| crystal | system | functional | remark | Ir 4f7/2 binding energy (referenced to the Fermi level, calibrated to one measured line) [eV] | Ir 4f7/2 chemical shift referenced to the substrate's own Ir 4f7/2 line [eV] | Ir 4f7/2 BE shift from the substrate line (initial-state part only) [eV] | final-state (screening) contribution to the Ir 4f7/2 binding energy shift from the substrate line [eV] |
|---|---|---|---|---|---|---|---|
| pristine iridium (111) substrate | surface Ir atom (bonded to 9 Ir, and to O of the adsorbate; 0.1 Å above the adsorbate-free surface's top heavy atom; one of 5 alike) beside the adsorbed product of the step RuO4 → RuO3* + O*, adsorbed at an areal density of 0.98/nm² | r2SCAN ΔSCF on r2SCAN+rVV10 geometries | its lab check passed, but had no case like this; the product may have lower forms | 60.62 | -0.19 | -0.20 | 0.01 |